hexagonal LiBa$_{2}$AgP$_{2}$ (P-6m2) by r²SCAN+rVV10 -> effective mass of holes in the a–b plane 0.23 mₑ, c-axis hole effective mass 1.5 mₑ
monoclinic Rb$_{3}$Sm$_{2}$AcTe$_{6}$ (C2/m) by r²SCAN+rVV10 -> n-type DOS effective mass 1.2 mₑ, CB effective density of states at 300 K 3.3e+19 cm⁻³, energy distance from the lowest conduction band to the next 0.24 eV, effective mass of holes 0.65 mₑ, valence-band density-of-states effective mass 1.2 mₑ, effective DOS N$_{v}$ (T = 300 K) 3.2e+19 cm⁻³